Computed values

We ran r2SCAN on SrCa₂Pt₂ (Cmc2₁) and found that its imaginary part of the interband dielectric function at 3 eV is 7.0 and its imaginary part of the interband dielectric function at 5 eV is 4.5.
We ran r2SCAN+rVV10 on LaAuBi₂ (I4/mmm) and found that its imaginary part of the interband dielectric function at 3 eV is 14 and its imaginary part of the interband dielectric function at 5 eV is 6.5.
When Ni₄Al₃Si (P4/mmm) is calculated with r2SCAN, the imaginary part of the interband dielectric function at 3 eV is 12 and the imaginary part of the interband dielectric function at 5 eV is 8.9.
When Y₃Cu₂Sn₄ (C2/m) is calculated with r2SCAN, the imaginary part of the interband dielectric function at 3 eV is 18 and the imaginary part of the interband dielectric function at 5 eV is 8.4.
We ran r2SCAN on Ca₂Ni₄SnGe₃ (P-4m2) and found that its imaginary part of the interband dielectric function at 0.5 eV is 53, its imaginary part of the interband dielectric function at 0.75 eV is 62, its imaginary part of the interband dielectric function at 1 eV is 36, its imaginary part of the interband dielectric function at 1.25 eV is 23, its imaginary part of the interband dielectric function at 1.5 eV is 19 and its imaginary part of the interband dielectric function at 2 eV is 10.
We ran r2SCAN on HfN (P63/mmc) and found that its imaginary part of the interband dielectric function at 0.5 eV is 6.2, its imaginary part of the interband dielectric function at 0.75 eV is 6.5, its imaginary part of the interband dielectric function at 1 eV is 5.1, its imaginary part of the interband dielectric function at 1.25 eV is 5.0, its imaginary part of the interband dielectric function at 1.5 eV is 4.5 and its imaginary part of the interband dielectric function at 2 eV is 4.0.
When TiMn₂Fe (F-43m) is calculated with r2SCAN, the imaginary part of the interband dielectric function at 3 eV is 16 and the imaginary part of the interband dielectric function at 5 eV is 8.3.
When Sc₃Zn₃C (Fd-3m) is calculated with r2SCAN, the imaginary part of the interband dielectric function at 0.5 eV is 55, the imaginary part of the interband dielectric function at 0.75 eV is 41, the imaginary part of the interband dielectric function at 1 eV is 34, the imaginary part of the interband dielectric function at 1.25 eV is 25, the imaginary part of the interband dielectric function at 1.5 eV is 23 and the imaginary part of the interband dielectric function at 2 eV is 16.
When rhombohedral As is calculated with r2SCAN+rVV10, the imaginary part of the interband dielectric function at 3 eV is 25 and the imaginary part of the interband dielectric function at 5 eV is 9.0.
When Ir₂TiAl (I4/mmm) is calculated with r2SCAN, the imaginary part of the interband dielectric function at 0.5 eV is 0.29, the imaginary part of the interband dielectric function at 0.75 eV is 1.3, the imaginary part of the interband dielectric function at 1 eV is 3.3, the imaginary part of the interband dielectric function at 1.25 eV is 5.6, the imaginary part of the interband dielectric function at 1.5 eV is 9.3 and the imaginary part of the interband dielectric function at 2 eV is 16.
We ran r2SCAN on Ca₂Rh₂In (Immm) and found that its imaginary part of the interband dielectric function at 3 eV is 11 and its imaginary part of the interband dielectric function at 5 eV is 3.6.
When Nb₆InSn (Amm2) is calculated with r2SCAN, the imaginary part of the interband dielectric function at 3 eV is 22 and the imaginary part of the interband dielectric function at 5 eV is 12.